crystal	space group	theory	remark	direct absorption onset at α = 1 μm⁻¹ [eV]	calculated onset energy in excess of the band gap E_g [eV]	direct absorption onset at α = 10 μm⁻¹ [eV]	direct contribution to the absorption coefficient at 589 nm [per μm]	ideal solar conversion efficiency of a 0.5 micron thick PV cell without phonon-assisted absorption [%]
Rb4CeTb3S8	#166	r2SCAN+rVV10 shifted to the HSE06 gap	4f levels left out	5.22	2.40	5.41	0.00	2.7
titanium(III) metaphosphate (TiP3O9)	#9	r2SCAN+U shifted to the HSE06 gap	-	3.24	0.13	6.43	0.00	1.1
NaUO3	R3c	r2SCAN+U shifted to the HSE06 gap	-	4.94	1.14	5.22	0.00	0.0
Zn2TaN3	Cmc21	r2SCAN shifted to the HSE06 gap	-	3.73	0.22	4.45	0.00	0.6